bare (0001)-oriented ruthenium surface, surface Ru atom (bonded to H and 9 Ru, and to C of the adsorbate; level with the adsorbate-free surface's top heavy atom; one of 2 alike) beside reacted SiMe3(NHSiMe3) (split into C5H16NSi2 (on Ru) and CH3 (on Ru)), surface coverage 0.99 nm⁻² by PBEsol ΔSCF on r²SCAN+rVV10 geometries (remark: its lab check passed, but had no case like this; other products may be lower) → Ru 3d5/2 core-level binding energy (CLBE, Fermi-level reference, aligned to one measured peak) 279.81 eV, ruthenium 3d5/2 core-electron binding energy shift (ΔCEBE) from the same level in the substrate -0.19 eV